{"compound": "amorphous In2O3", "system": "O atom (neighbours In at 2.09 Å (which has 6 O), In at 2.16 Å (5 O), In at 2.19 Å (5 O), In at 2.26 Å (6 O)), defect-free, quenched sample 7, 1 eV broadening, energy scale calibrated to ZnO's measured peak", "method": "r2SCAN with half a core hole", "remark": "not checked against measurements; a learned potential made the glass", "O K-edge XANES peak height (absolute cross section, peak 1 of 3) [Mb]": 1.26, "σ_abs at O K-edge peak 2 of 3 [Mb]": 0.87, "O K-edge NEXAFS cross section at the 3rd of 3 maxima [Mb]": 0.83}
{"compound": "amorphous InGaZnO4 (cooled at 3 K/ps)", "system": "O atom (neighbours Ga at 1.90 Å (which has 4 O), Ga at 1.92 Å (4 O), Zn at 1.98 Å (4 O), In at 2.39 Å (6 O)), defect-free, quenched sample 8, 1 eV broadening, energy scale calibrated to ZnO's measured peak", "method": "LAK with a full core hole on r2SCAN geometries", "remark": "not checked against measurements; a learned potential made the glass", "O K-edge XANES peak height (absolute cross section, peak 1 of 2) [Mb]": 1.36, "σ_abs at O K-edge peak 2 of 2 [Mb]": 0.97}
{"compound": "amorphous In-Ga-Zn oxide (In:Ga:Zn = 2:1:3)", "system": "O atom (neighbours In at 2.11 Å (which has 5 O), In at 2.17 Å (6 O), In at 2.17 Å (6 O), In at 2.22 Å (6 O)), defect-free, quenched sample 7, 1 eV broadening, energy scale calibrated to ZnO's measured peak", "method": "LAK with a full core hole on r2SCAN geometries", "remark": "not checked against measurements; a learned potential made the glass", "O K-edge XANES peak height (absolute cross section, peak 1 of 3) [Mb]": 0.93, "σ_abs at O K-edge peak 2 of 3 [Mb]": 0.59, "O K-edge NEXAFS cross section at the 3rd of 3 maxima [Mb]": 1.00}
{"compound": "amorphous GaZnO_x (Ga/Zn = 1/1)", "system": "O atom (neighbours Zn at 1.90 Å (which has 4 O), Zn at 1.91 Å (4 O), Zn at 1.93 Å (4 O)), defect-free, quenched sample 6, 1 eV broadening, energy scale calibrated to ZnO's measured peak", "method": "r2SCAN with half a core hole", "remark": "not checked against measurements; a learned potential made the glass", "O K-edge XANES peak height (absolute cross section, peak 1 of 5) [Mb]": 1.01, "σ_abs at O K-edge peak 2 of 5 [Mb]": 0.90, "O K-edge NEXAFS cross section at the 3rd of 5 maxima [Mb]": 0.77, "O K-edge absorption cross section at the 4th of 5 peaks [Mb]": 0.74, "O K-edge absorption cross section at the 5th of 5 peaks [Mb]": 0.44}
{"compound": "amorphous In-Ga-Zn oxide (In:Ga:Zn = 2:3:1)", "system": "O atom (neighbours Zn at 1.97 Å (which has 5 O), Ga at 1.98 Å (5 O), In at 2.24 Å (5 O), In at 2.41 Å (5 O)), defect-free, quenched sample 4, 1 eV broadening, energy scale calibrated to ZnO's measured peak", "method": "r2SCAN with a full core hole", "remark": "not checked against measurements; a learned potential made the glass", "O K-edge XANES peak height (absolute cross section, peak 1 of 4) [Mb]": 1.08, "σ_abs at O K-edge peak 2 of 4 [Mb]": 0.82, "O K-edge NEXAFS cross section at the 3rd of 4 maxima [Mb]": 0.68, "O K-edge absorption cross section at the 4th of 4 peaks [Mb]": 0.43}
{"compound": "amorphous InGaO_x (In/Ga = 2/1)", "system": "O atom (neighbours Ga at 1.89 Å (which has 4 O), In at 2.25 Å (6 O), In at 2.26 Å (6 O), In at 2.36 Å (6 O)), defect-free, quenched sample 8, 1 eV broadening, energy scale calibrated to ZnO's measured peak", "method": "r2SCAN with half a core hole", "remark": "not checked against measurements; a learned potential made the glass", "O K-edge XANES peak height (absolute cross section, peak 1 of 2) [Mb]": 1.06, "σ_abs at O K-edge peak 2 of 2 [Mb]": 1.34}
{"compound": "In-Ga-Zn oxide (amorphous, 2:1:1 metal atomic ratio)", "system": "O atom (of a hydroxyl; neighbours Ga at 1.89 Å (which has 4 O), In at 2.22 Å (6 O); H at 0.966 Å; 0.97 Å from the defect) at interstitial H (charge +1; as a hydroxyl; nearest metals Ga at 2.5 Å, In at 2.7 Å, In at 3.0 Å, In at 3.3 Å and Zn at 3.5 Å), 1 eV broadening, energy scale calibrated to ZnO's measured peak", "method": "r2SCAN with a full core hole", "remark": "not checked against measurements; a learned potential made the glass", "O K-edge XANES peak height (absolute cross section, peak 1 of 2) [Mb]": 1.91, "σ_abs at O K-edge peak 2 of 2 [Mb]": 0.73}
{"compound": "amorphous InGaO_x (In/Ga = 1/5)", "system": "O atom (neighbours Ga at 1.80 Å (which has 4 O), Ga at 1.82 Å (3 O); 2.64 Å from the defect) at an O vacancy (charge 0; the missing O was bonded to 1 In and 2 Ga; nearest metals Ga at 1.3 Å, Ga at 1.8 Å, In at 2.4 Å, Ga at 3.3 Å and Ga at 3.6 Å), 1 eV broadening, energy scale calibrated to ZnO's measured peak", "method": "LAK with a full core hole on r2SCAN geometries", "remark": "not checked against measurements; a learned potential made the glass", "O K-edge XANES peak height (absolute cross section, peak 1 of 4) [Mb]": 0.71, "σ_abs at O K-edge peak 2 of 4 [Mb]": 0.71, "O K-edge NEXAFS cross section at the 3rd of 4 maxima [Mb]": 0.75, "O K-edge absorption cross section at the 4th of 4 peaks [Mb]": 0.50}
{"compound": "amorphous InZnO_x (In/Zn = 5/1)", "system": "mean spectrum of 56 random O atoms, defect-free, 1 eV broadening, energy scale calibrated to ZnO's measured peak", "method": "r2SCAN with a full core hole", "remark": "not checked against measurements; a learned potential made the glass", "O K-edge XANES peak height (absolute cross section, peak 1 of 2) [Mb]": 0.98, "σ_abs at O K-edge peak 2 of 2 [Mb]": 0.68}
{"compound": "In-Ga-Zn oxide (amorphous, 3:2:1 metal atomic ratio)", "system": "O atom (of a hydroxyl; neighbours Ga at 1.93 Å (which has 5 O), In at 2.23 Å (6 O); H at 0.987 Å; 0.99 Å from the defect) at interstitial H (charge +1; as a hydroxyl; nearest metals Ga at 2.4 Å, In at 2.6 Å, Ga at 2.7 Å, Ga at 3.1 Å and Ga at 3.2 Å), 1 eV broadening, energy scale calibrated to ZnO's measured peak", "method": "r2SCAN with half a core hole", "remark": "not checked against measurements; a learned potential made the glass; includes a lasting rearrangement of the glass", "O K-edge XANES peak height (absolute cross section, peak 1 of 2) [Mb]": 0.91, "σ_abs at O K-edge peak 2 of 2 [Mb]": 1.45}
{"compound": "amorphous GaZnO_x (Ga/Zn = 5/1)", "system": "O atom (neighbours Ga at 1.89 Å (which has 6 O), Ga at 1.89 Å (4 O), Ga at 1.94 Å (4 O)), defect-free, quenched sample 6, 1 eV broadening, energy scale calibrated to ZnO's measured peak", "method": "r2SCAN with a full core hole", "remark": "not checked against measurements; a learned potential made the glass", "O K-edge XANES peak height (absolute cross section, peak 1 of 3) [Mb]": 1.01, "σ_abs at O K-edge peak 2 of 3 [Mb]": 0.72, "O K-edge NEXAFS cross section at the 3rd of 3 maxima [Mb]": 0.45}
{"compound": "amorphous InGaO_x (In/Ga = 1/1)", "system": "O atom (neighbours Ga at 1.87 Å (which has 5 O), In at 2.13 Å (6 O), In at 2.20 Å (6 O), In at 2.31 Å (6 O)), defect-free, quenched sample 7, 1 eV broadening, energy scale calibrated to ZnO's measured peak", "method": "LAK with a full core hole on r2SCAN geometries", "remark": "not checked against measurements; a learned potential made the glass", "O K-edge XANES peak height (absolute cross section, peak 1 of 3) [Mb]": 1.30, "σ_abs at O K-edge peak 2 of 3 [Mb]": 0.61, "O K-edge NEXAFS cross section at the 3rd of 3 maxima [Mb]": 0.65}